DFT results

According to HSE06, N_O near the Al2O3/Al0.25Ga0.75N(0001) interface (4.5 Å into the amorphous Al2O3 from interface 2, the N face, (000-1), of Al0.25Ga0.75N against Al2O3, at a site bonded to 3 Al) (remark: one site in one model; this method missed its lab check) has an isotropic N-14 hyperfine coupling of the atom with the most spin (charge state +1) of 20.7 MHz. According to HSE06, V_Ga near the Si3N4/Al0.25Ga0.75N interface on the polar faces of Al0.25Ga0.75N (5.8 Å into the Al0.25Ga0.75N from interface 1, the metal face, (0001), of Al0.25Ga0.75N against Si3N4, at a site bonded to 4 N) (remark: one site in one model; this method missed its lab check) has an isotropic N-14 hyperfine coupling of the atom with the most spin (charge state -1) of 18.3 MHz.